First-principles data

We ran DFT (PBEsol) on strontium nitride chloride [R-3m, #166] ((0001) in-plane biaxial strain of +2%) and found that its strain normal to the (0001) plane is -1.278 %.

When InGaAl2O6 [R3, #146] ((0001) in-plane biaxial strain of +1%) is calculated with DFT (PBE), the strain normal to the (0001) plane is -0.620 %.

When t-tellurium ((0001) in-plane biaxial strain of -1.5%) is calculated with PBE+D3(BJ), the strain normal to the (0001) plane is 1.188 %.

When GaAlN2 [P3m1, #156] ((0001) in-plane biaxial strain of -1.5%) is calculated with DFT (PBE), the strain normal to the (0001) plane is 0.716 %.

When Ti3CN2 [P-3m1, #164] ((0001) in-plane biaxial strain of +1.5%) is calculated with DFT (PBE), the strain normal to the (0001) plane is -0.845 %.

We ran DFT (PBEsol) on Fe4GeSi3 [R3] (+2% biaxial strain in the (0001) plane) and found that its strain normal to the (0001) plane is -1.173 %.

When Al3GaO6 [R3] (+1% biaxial strain in the (0001) plane) is calculated with DFT (PBEsol), the strain normal to the (0001) plane is -0.562 %.

When Co7NiSi8 [R3, #146] ((0001) in-plane biaxial strain of +1.5%) is calculated with DFT (PBEsol), the strain normal to the (0001) plane is -1.070 %.

We ran r2SCAN meta-GGA on MgZn3O4 [P3m1] (+2% biaxial strain in the (0001) plane) and found that its strain normal to the (0001) plane is -2.346 %.

When RuCo2Ni2Si10 [R-3m, #166] ((0001) in-plane biaxial strain of +1%) is calculated with DFT (PBE), the strain normal to the (0001) plane is -0.651 %.

When ScIn4GaN6 [P3m1] (+1% biaxial strain in the (0001) plane) is calculated with DFT-LDA, the strain normal to the (0001) plane is -0.960 %.

When Co2Ni3Cu2 [R3m, #160] ((0001) in-plane biaxial strain of -1%) is calculated with DFT (PBE), the strain normal to the (0001) plane is 0.595 %.

We ran DFT (PBE) on kagome LuMn6Sn6 [P6/mmm, #191] ((0001) in-plane biaxial strain of +1%) and found that its strain normal to the (0001) plane is -0.384 %.

When InGa3N3Sb [P3m1, #156] ((0001) in-plane biaxial strain of -1%) is calculated with rev-vdW-DF2, the strain normal to the (0001) plane is 0.379 %.

We ran r2SCAN+D3(BJ) on VSnS2Se2 [P3m1] (-0.8% biaxial strain in the (0001) plane) and found that its strain normal to the (0001) plane is 0.558 %.

When InGaSSe [P3m1, #156] ((0001) in-plane biaxial strain of +2.4%) is calculated with PBE+D3(BJ), the strain normal to the (0001) plane is -1.645 %.